Mg3Zr5 [Pmm2] / DFT (r2SCAN) / net magnetization 0.00 Bohr magnetons per atom